[r²SCAN+D3(BJ)] tetragonal InBSb2 in P-4m2, No. 115: volume per atom = 25.6 Å³ per atom
[PET-MAD-S 1.6 (machine-learned potential)] double perovskite InAgCs2Br6, at 6 GPa: volume per atom = 29.0 Å³ per atom
[GGA-PBE] tetragonal YAsGa4Al2N8 in I-4m2, No. 119: volume per atom = 12.8 Å³ per atom
[MACE-MPA-0 (machine-learned potential)] K2MnF4 in I4/mmm: volume per atom = 17.5 Å³ per atom
[SevenNet-l3i5 (machine-learned potential)] orthorhombic GaYN2 (gallium yttrium nitride) in Pmc21, No. 26: volume per atom = 14.9 Å³ per atom
[rev-vdW-DF2] trigonal HfTiS4 (hafnium titanium sulfide) in P3m1, No. 156: volume per atom = 20.8 Å³ per atom
[GGA-PBEsol] tetragonal Cu2SiO4 in I41/amd, No. 141, -1.5% uniaxial strain along [001]: volume per atom = 10.4 Å³ per atom
[GGA-PBEsol] Ni4SiTi3 in Pm: volume per atom = 12.6 Å³ per atom
[r²SCAN] orthorhombic HfZr2N3 (hafnium zirconium nitride) in Immm, No. 71: volume per atom = 11.9 Å³ per atom
[GGA-PBE] PdNiTl in Pnma: volume per atom = 16.4 Å³ per atom
[WC] 3R delafossite CuYO2: volume per atom = 15.1 Å³ per atom
[GGA-PBE] monoclinic Al2B3N5 in Cm, No. 8, -3% biaxial strain in the (001) plane: volume per atom = 8.5 Å³ per atom